Calculated properties

r²SCAN predicts that an O atom (bonded to 2 In and 2 Ga; to 2 In and 1 Ga without the defect; 3.41 Å from the defect) at an O vacancy holding one H (charge +1; as H on metal; the missing O was bonded to 2 Ga and 1 Zn; nearest metals Ga at 1.8 Å, Ga at 2.0 Å, Zn at 2.7 Å, Zn at 2.9 Å and Zn at 3.2 Å) in amorphous phase of InGaZnO4 (3 K/ps quench) (remark: not checked against measurements; a learned potential made the glass; without the cell's charged background, about 0.2 eV higher per unit of positive charge; with the core hole its sign may differ) has an initial-state O 1s core-level binding energy shift relative to the O average in the defect-free film of 0.48 eV and an O 1s binding energy shift in the initial-state approximation, relative to the same atom without the defect of 0.42 eV.

r²SCAN predicts that an O atom (bonded to 1 Ga and 3 Zn; to 1 Ga and 2 Zn without the defect; 2.70 Å from the defect) at an O vacancy holding one H (charge +1; as H on metal; the missing O was bonded to 1 In, 1 Ga and 1 Zn; nearest metals Zn at 1.7 Å, Ga at 2.0 Å, In at 2.6 Å, Ga at 3.1 Å and Ga at 3.2 Å) in amorphous oxide with a metal composition of In:Ga:Zn = 1:3:2 (remark: not checked against measurements; a learned potential made the glass; without the cell's charged background, about 0.2 eV higher per unit of positive charge; with the core hole its sign may differ) has an initial-state O 1s core-level binding energy shift relative to the O average in the defect-free film of 0.73 eV and an O 1s binding energy shift in the initial-state approximation, relative to the same atom without the defect of 0.45 eV.

r²SCAN predicts that an O atom (bonded to 1 Ga and 3 Zn; 3.62 Å from the defect) at interstitial H (charge +1; as a hydroxyl; nearest metals Ga at 2.4 Å, Ga at 2.4 Å, Zn at 2.4 Å, Ga at 2.7 Å and Zn at 2.8 Å) in amorphous oxide with a metal composition of In:Ga:Zn = 1:2:1 (remark: not checked against measurements; a learned potential made the glass; without the cell's charged background, about 0.2 eV higher per unit of positive charge; with the core hole its sign may differ) has an initial-state O 1s core-level binding energy shift relative to the O average in the defect-free film of -0.08 eV and an O 1s binding energy shift in the initial-state approximation, relative to the same atom without the defect of 0.18 eV.

r²SCAN predicts that an O atom (bonded to 3 Ga; 3.91 Å from the defect) at an O vacancy (charge +2; the missing O was bonded to 4 Ga; nearest metals Ga at 2.1 Å, Ga at 2.2 Å, Ga at 2.3 Å, Ga at 2.4 Å and Ga at 3.3 Å) in amorphous Ga2O3 (a-Ga2O3) (remark: not checked against measurements; a learned potential made the glass; without the cell's charged background, about 0.2 eV higher per unit of positive charge; with the core hole its sign may differ) has an initial-state O 1s core-level binding energy shift relative to the O average in the defect-free film of 1.00 eV and an O 1s binding energy shift in the initial-state approximation, relative to the same atom without the defect of 0.48 eV.